{"compound": "intermetallic Ru₂Al₃", "space_group": "I4/mmm", "system": "Li substituting for Ru, chemical-potential range limited by precipitation of the pure elements or by vacancies forming spontaneously, without other compounds as competing phases", "method": "PBEsol on r2SCAN geometries", "remark": "not checked against measurements", "solution energy of Li under Ru-rich conditions, relative to bulk Li [eV]": 1.38, "solution energy of Li under Al-rich conditions, relative to bulk Li [eV]": -0.29}
{"compound": "amorphous GeSe2", "system": "one NH3 molecule, at one cell's lowest site, centred 2.51 Å from the nearest atom of the undisturbed glass, closest contact N to Se 2.71 Å", "method": "PBE0-D3(BJ) on r2SCAN+rVV10 geometries", "remark": "not checked against measurements; a learned potential made the glass; counted from a lower form of the glass", "binding energy of the dissolved species in the host (free gas as zero, negative if bound) [eV]": -0.66}
{"compound": "ZrSiO₄ with an amorphous structure", "system": "one H2O molecule, most favorable site in one cell, center to nearest glass atom 2.42 Å before insertion, shortest contact after insertion 1.60 Å for H–O", "method": "PBE0-D3(BJ) on r2SCAN+rVV10 geometries", "remark": "not checked against measurements; a learned potential made the glass; bonds of the glass change; for the intact gas, which may also react with the glass", "binding energy of the dissolved species in the host (free gas as zero, negative if bound) [eV]": -1.24}
{"compound": "molybdenum phosphide MoP", "space_group": "P6̄m2", "system": "one F atom captured by the P monovacancy, F coordination: 6 Mo + 1 P, vacancy E_f included, F ref.: HF with H₂ evolved, P ref.: pure element", "method": "RPBE on rescaled r2SCAN geometries", "remark": "not checked against measurements", "energy of solution ΔE_sol (ZPE not included) [eV]": 3.97, "solution energy including r2SCAN zero-point energy [eV]": 3.91}
{"compound": "titanium aluminum carbide Ti₂AlC", "space_group": "P6₃/mmc", "system": "interstitial Au atom", "method": "r2SCAN", "remark": "not checked against measurements", "Au defect formation energy (reference: elemental bulk Au) [eV]": 0.11}
{"compound": "TiAl3", "space_group": "I4/mmm", "system": "interstitial I, most stable site, I takes a site of Al and pushes that atom out, I next to 4 Ti and 8 Al, host Al displaced off the lattice sites, I taken from HI with release of H2", "method": "r2SCAN", "remark": "not checked against measurements; the lowest interstitial has a host atom off its site, which may take a high barrier to reach; a lower, broken-up form of the interstitial isn't counted", "energy of solution ΔE_sol (ZPE not included) [eV]": 5.22, "solution energy E_sol including zero-point energy [eV]": 5.24}
{"compound": "Mn_i in CDO (SiCOH), CH3/Si = 2/3", "system": "charge state q = 0, lowest-energy site per supercell, averaged over supercells", "method": "PBEsol on r2SCAN geometries", "remark": "not checked against measurements; the glass is a bond-switching model", "solution energy with respect to elemental bulk Mn [eV]": 3.40, "incorporation energy relative to an isolated Mn atom [eV]": -1.15}
{"compound": "cobalt interstitial in amorphous Y₂O₃", "system": "net charge +1, Fermi energy at midgap, cell average over ground-state sites", "method": "HSE06 on r2SCAN geometries", "remark": "not checked against measurements; a learned potential made the glass; the glass settled further in some cells", "incorporation energy relative to an isolated Co atom [eV]": -3.30}
{"compound": "intermetallic Ni₂Al₃", "space_group": "P3̄m1", "system": "vanadium substituting for Al, most stable of the symmetry-inequivalent sites, chemical-potential limits from the pure elements or the onset of spontaneous vacancies, other compounds neglected", "method": "RPBE on r2SCAN geometries", "remark": "not checked against measurements", "solution energy of V under Ni-rich conditions, relative to bulk V [eV]": 0.59, "solution energy of V under Al-rich conditions, relative to bulk V [eV]": 1.58}
{"compound": "iridium interstitial in amorphous Zr₂Al₂O₇", "system": "net charge +2, Fermi energy at midgap, cell average over ground-state sites", "method": "DD-PBE0 on r2SCAN geometries", "remark": "not checked against measurements; a learned potential made the glass", "incorporation energy relative to an isolated Ir atom [eV]": -3.51}
{"compound": "nickel silicide NiSi", "space_group": "Pnma", "system": "K substituting for Si", "method": "optB86b-vdW on r2SCAN geometries", "remark": "not checked against measurements", "solution energy of K relative to bulk K and bulk Si [eV]": 4.28}
{"compound": "tantalum nitride Ta₅N₆", "space_group": "P6₃/mcm", "system": "interstitial Bi atom", "method": "optB86b-vdW on r2SCAN geometries", "remark": "not checked against measurements; it pushes an atom of Ta off its site", "Bi defect formation energy (reference: elemental bulk Bi) [eV]": 7.55}
{"compound": "hafnium nitride HfN", "space_group": "Fm3̄m", "system": "Sc substituting for Hf, chemical-potential range limited by precipitation of the pure elements or by vacancies forming spontaneously, without other compounds as competing phases", "method": "PBEsol on r2SCAN geometries", "remark": "not checked against measurements", "solution energy of Sc under Hf-rich conditions, relative to bulk Sc [eV]": -1.19, "solution energy of Sc under N-rich conditions, relative to bulk Sc [eV]": -3.08}
{"compound": "an extra In atom in amorphous Ti42Si8N50", "system": "relaxed from the largest voids, mean over sites", "method": "PBEsol on r2SCAN geometries", "remark": "not checked against measurements; a learned potential made the glass", "solution energy with respect to elemental bulk In [eV]": 0.79}
{"compound": "RhSi", "space_group": "Pnma", "system": "S trapped at a vacancy of Si, S next to 6 Rh and 2 Si, including the vacancy's formation, S taken from H2S with release of H2, removed Si referred to the pure element", "method": "r2SCAN+rVV10 on rescaled r2SCAN geometries", "remark": "not checked against measurements", "energy of solution ΔE_sol (ZPE not included) [eV]": 1.40, "solution energy including r2SCAN zero-point energy [eV]": 1.31}
{"compound": "one excess Ag atom in hydrogenated a-SiN at 20 at.% H", "system": "net charge -1, Fermi energy at midgap, cell average over ground-state sites", "method": "DD-PBE0 on r2SCAN geometries", "remark": "not checked against measurements; the glass is a bond-switching model", "incorporation energy relative to an isolated Ag atom [eV]": -0.16}
{"compound": "zirconium silicide ZrSi₂", "space_group": "Cmcm", "system": "Ti substituting for Zr, chemical-potential range limited by precipitation of the pure elements or by vacancies forming spontaneously, without other compounds as competing phases", "method": "PBEsol on r2SCAN geometries", "remark": "not checked against measurements", "solution energy of Ti under Zr-rich conditions, relative to bulk Ti [eV]": 0.53, "solution energy of Ti under Si-rich conditions, relative to bulk Ti [eV]": -1.75}
{"compound": "niobium nitride NbN", "space_group": "P6̄m2", "system": "Mn substituting for N, chemical-potential range limited by precipitation of the pure elements or by vacancies forming spontaneously, without other compounds as competing phases", "method": "PBEsol on r2SCAN geometries", "remark": "not checked against measurements", "solution energy of Mn under Nb-rich conditions, relative to bulk Mn [eV]": 4.65, "solution energy of Mn under N-rich conditions, relative to bulk Mn [eV]": 7.31}
{"compound": "x = 1.75 composition of a-SiOₓ modeled by Si₄₀O₇₀", "system": "one NH3 molecule, most favorable site in one cell, center to nearest glass atom 2.69 Å before insertion, shortest contact after insertion 2.46 Å for N–Si", "method": "PBE0-D3(BJ) on r2SCAN+rVV10 geometries", "remark": "not checked against measurements; the glass is a bond-switching model", "binding energy of the dissolved species in the host (free gas as zero, negative if bound) [eV]": -0.68}
{"compound": "hafnium boride HfB₂", "space_group": "P6/mmm", "system": "one F atom captured by the Hf monovacancy, F with 6 B and 2 Hf neighbors, including Hf vacancy formation, chemical potentials from gaseous F₂ for F and the pure element for Hf", "method": "PBEsol on rescaled r2SCAN geometries", "remark": "not checked against measurements", "energy of solution ΔE_sol (ZPE not included) [eV]": 5.17, "solution energy including r2SCAN zero-point energy [eV]": 5.19}
{"compound": "one Mn atom dissolved in the fluorosilicate dielectric (SiOF) with 7% F", "system": "net charge +2, Fermi energy at midgap, cell average over ground-state sites", "method": "r2SCAN", "remark": "not checked against measurements; the glass is a bond-switching model", "solution energy with respect to elemental bulk Mn [eV]": 2.08, "incorporation energy relative to an isolated Mn atom [eV]": -1.14}
{"compound": "silicon interstitial in amorphous Ti₃₇Al₂₇C₃₆", "system": "relaxed from the largest voids, site-averaged", "method": "PBEsol on r2SCAN geometries", "remark": "not checked against measurements; a learned potential made the glass; an estimate, as the glass settled further at some sites", "solution energy with respect to elemental bulk Si [eV]": 0.01}
{"compound": "palladium silicide Pd₂Si", "space_group": "P6̄2m", "system": "one Cl atom captured by the Si monovacancy, lowest-energy Si site, Cl with 9 Pd neighbours, incl. vacancy formation energy, Cl from HCl with H₂ as by-product, μ(Si) from elemental Si", "method": "RPBE on rescaled r2SCAN geometries", "remark": "not checked against measurements", "energy of solution ΔE_sol (ZPE not included) [eV]": 3.38, "solution energy including r2SCAN zero-point energy [eV]": 3.37}
{"compound": "tungsten silicide WSi₂", "space_group": "I4/mmm", "system": "Y substituting for Si, chemical-potential range limited by precipitation of the pure elements or by vacancies forming spontaneously, without other compounds as competing phases", "method": "RPBE on r2SCAN geometries", "remark": "not checked against measurements; may not be converged with the cell's size", "solution energy of Y under W-rich conditions, relative to bulk Y [eV]": 2.87, "solution energy of Y under Si-rich conditions, relative to bulk Y [eV]": 3.32}